LiBiO2(OH)2 (P21/c) / hybrid DFT (HSE06) / calculated minimum direct energy gap 2.30 eV
rhombohedral Co3IrGe3Sb6Se3 (R-3) / r²SCAN+rVV10 / calculated minimum direct energy gap 0.67 eV
monoclinic CuMnO2 (C2/m) / hybrid DFT (HSE06) / calculated minimum direct energy gap 2.50 eV
orthorhombic Si3O3N2 (Cmc2_1) / hybrid DFT (HSE06) / calculated minimum direct energy gap 6.64 eV
Al2SbP (P-4m2) / hybrid DFT (HSE06) / calculated minimum direct energy gap 1.22 eV / calculated fundamental gap including spin–orbit effects 1.04 eV
orthorhombic Lu3YS6 (Fdd2) / hybrid DFT (HSE06) / calculated minimum direct energy gap 2.67 eV / calculated fundamental gap including spin–orbit effects 2.55 eV
monoclinic TlLaGe2O6 (C2/c) / hybrid DFT (HSE06) / calculated minimum direct energy gap 4.98 eV
Ga2O3 (Ia-3) / hybrid DFT (HSE06) / calculated minimum direct energy gap 4.44 eV; vs experiment: Ga2O3 (β, monoclinic, C2/m): smallest direct gap = 4.76 eV
RbNaGe2O5 (P21/c) / hybrid DFT (HSE06) / calculated minimum direct energy gap 4.82 eV / calculated fundamental gap including spin–orbit effects 4.82 eV / mass density 3.84 g/cm³ / energy relative to the most stable decomposition products 2 meV atom⁻¹
triclinic Bi3AsO6 (P-1) / DFT (r2SCAN) / calculated minimum direct energy gap 3.22 eV
tetragonal MgHfN2 (I4_1/amd) / hybrid DFT (HSE06) / calculated minimum direct energy gap 1.76 eV / calculated fundamental gap including spin–orbit effects 1.70 eV
tetragonal MgBeTe2 (I-42d) / DFT (r2SCAN) / calculated minimum direct energy gap 2.57 eV
monoclinic La2IrO6 (P2_1/c) / hybrid DFT (HSE06) / calculated minimum direct energy gap 2.02 eV
rhombohedral RaGeO3 (R-3m) / hybrid DFT (HSE06) / calculated minimum direct energy gap 3.37 eV / calculated fundamental gap including spin–orbit effects 3.22 eV
Ca5O(PO4)3 (P63/m) / hybrid DFT (HSE06) / calculated minimum direct energy gap 3.39 eV
Bi3Fe5O12 (Ia-3d) / r²SCAN+U / calculated minimum direct energy gap 2.36 eV